Computed values

## In2S3 in R-3c
r²SCAN results
remark: doubtful
mean high-frequency relative permittivity: 7.882
zero-frequency electronic refractive index (directional average): 2.808
experiment: In2S3 (β, I41/amd): electronic permittivity 6.5 (300 K, n-type); In2S3 (γ, P-3m1): refractive index 2.84 (300 K, Sb-doped)

## V2B3 in #63, under biaxial strain of -1% in the (001) plane
r²SCAN results
frequency of the lowest Γ-point optical mode (negative values denote imaginary frequencies): 199.2 cm^-1

## Ba3Bi2O5Se in #123, cell parameters taken from Ba3In2O5Se
r²SCAN results
calculated lowest direct bandgap: 1.781 eV

## ZnO in I4/m
GGA-PBEsol results
frequency of the lowest Γ-point optical mode (negative values denote imaginary frequencies): 70.31 cm^-1